Formula & Space group & Case & Functional & Remark & Result \\
\hline
SiC & P63mc, no. 186 & O interstitial at the Si core of the vacancy-type Frank partial, polytype 4H, Burgers vector b = 1/4[0001], line sense ⟨11-20⟩, fault lying in (0001), best core structure located, defects 12.3 Å apart along the core & HSE06 on r²SCAN geometries & the same calculation in r2SCAN missed its lab check in Si; the clean core has a lower form, which was corrected for & E_b to the dislocation (E_b > 0 attractive), E_F − E_VBM = 0.59 eV 6.67 eV; E_b to the dislocation (E_b > 0 attractive), E_F − E_VBM = 2.27 eV 5.58 eV \\
Si & Fd-3m & Re on Si's site at the 90° Shockley partial, Burgers vector 1/6⟨112⟩, line along ⟨110⟩, glide plane (111), core structure: glide set, with the double-period reconstruction, one defect per 15.4 Å of line & dielectric-dependent r²SCAN hybrid on r²SCAN geometries & the same calculation in r2SCAN missed its lab check & defect–dislocation binding energy for q = -1, positive for attraction 0.90 eV \\
GaAs & F-43m & interstitial O at the Ga core of the Lomer edge dislocation, Burgers vector 1/2⟨110⟩, line along ⟨110⟩, glide plane (001), core structure: 5/7 ring, one defect per 16.0 Å of line & dielectric-dependent r²SCAN hybrid on r²SCAN geometries & the same calculation in r2SCAN missed its lab check in Si; may be much too strong, as the cell's other dislocations add to the shear; the crystal between the cell's cores is strongly sheared & defect–dislocation binding energy for q = 0, positive for attraction 1.66 eV \\